Calculated properties

With r²SCAN, we obtain for Re migration by the interstitial mechanism in NbB2 (P6/mmm) a magnetic moment of Re (in the lowest state) of 0 μB, a relaxation volume (in the lowest state) of 26.5 Å³ and a shortest Re-B distance (in the lowest state) of 2.00 Å.